vdW-DF2 predicts that a film, in (100) orientation, of MgO3Si (thickness ≈ 10 Å, indices referred to the ordered cell, Ti substituted for the outermost Si) has a conduction band minimum below the vacuum level of 4.00 eV. DFT-LDA gives a (100)-oriented surface of SSe2Zn3 (Cmc21, No. 36) (slab thickness = 17.6 Å) a conduction band minimum below the vacuum level of 4.22 eV. vdW-DF-C09 gives a (11-20) film of LiGaTe2 (about 11 Å thick (on the ordered crystal's own axes), with S for the outermost Te) a conduction band minimum below the vacuum level of 4.32 eV. r2SCAN meta-GGA predicts that a (100)-oriented surface of GaIn3Se2Te2 (C2, No. 5) (slab thickness = 12.2 Å) has a conduction band minimum below the vacuum level of 4.46 eV. PW91 gives O substituting for F (1-fold site) in a sheet of VF4 (6.25% O) a conduction band minimum below the vacuum level of 7.13 eV. GGA-PBEsol gives a (010)-oriented surface of Au2O3 (Fdd2, No. 43) (slab thickness = 6.4 Å) a conduction band minimum below the vacuum level of 6.43 eV. GGA-PBEsol predicts that the (110) surface of zinc-blende HgSe (F-43m) (13.1 Å film) has a conduction band minimum below the vacuum level of 5.02 eV. HSE06+D3(BJ) predicts that a 2D sheet of InS (P-6m2, No. 187) (1 layer thick) has a conduction band minimum below the vacuum level of 4.12 eV. GGA-PBEsol predicts that a (001)-oriented surface of CsO2Sb (C2/c, No. 15) (slab thickness = 9.4 Å) has a conduction band minimum below the vacuum level of 2.01 eV. GGA-PBE predicts that a (010)-oriented surface of sinoite (N2OSi2) (slab thickness = 11.1 Å) has a conduction band minimum below the vacuum level of 3.46 eV. GGA-PBEsol gives the (100) surface of MgCdHg3S5 (Imm2) (6.2 Å film) a conduction band minimum below the vacuum level of 4.52 eV. GGA-PBE gives the (110) surface of TiSnS4 (Imma) (10.0 Å film) a conduction band minimum below the vacuum level of 5.28 eV. WC predicts that a (10-10)-oriented surface of ordered Na0.75Li0.25I (R-3m, No. 166) (slab thickness = 6.5 Å) has a conduction band minimum below the vacuum level of 2.04 eV. PBE+D3(BJ) predicts that a sheet of Bi3SbTe6 (Pm) (2 layers) (remark: doubtful) has a conduction band minimum below the vacuum level of 4.37 eV. GGA-PBEsol predicts that the (11-20) surface of InAlSb2 (P3m1) (8.9 Å film) has a conduction band minimum below the vacuum level of 3.94 eV. GGA-PBEsol predicts that a (110)-oriented surface of zinc-blende Si0.5Ge0.5 (H-capped slab of thickness 7.9 Å) has a conduction band minimum below the vacuum level of 3.41 eV.